The added Hf atom (originally bonded to 6 F) carrying 2 HCOO (the surface has 2 F fewer) on HfF4(100) with one added HfF4 unit (1.52 nm² cell) was studied in r²SCAN+rVV10, where its atomic charge of Hf from Bader analysis equals 2.90 e, its net Bader charge of all ligands equals -1.29 e, its outward shift of the Hf atom equals -0.05 Å, its minimum bond length of the Hf atom to the surface equals 2.06 Å and its CN of Hf to the surface (remaining bonds, excluding ligands) equals 4.

A top Hf atom (originally bonded to 6 F) carrying 3 HCOO (the surface has 3 F fewer) on glassy HfOF2 (1.39 nm² surface cell) was studied in r²SCAN+rVV10 (remark: one site of one small amorphous model), where its atomic charge of Hf from Bader analysis equals 2.90 e, its net Bader charge of all ligands equals -2.10 e, its outward shift of the Hf atom equals 0.42 Å, its minimum bond length of the Hf atom to the surface equals 2.06 Å and its CN of Hf to the surface (remaining bonds, excluding ligands) equals 3.